PBE predicts that a (100)-oriented monoclinic Ti5C2N3 surface [C2/m, monoclinic] (4.4 Å film) has an electronic density of states near the Fermi level (within about 0.2 eV) of 0.765 states/eV per atom. r2SCAN gives a (101)-oriented tetragonal CoMo surface [P4/mmm, tetragonal] (12.8 Å film) an electronic density of states near the Fermi level (within about 0.2 eV) of 0.897 states/eV per atom.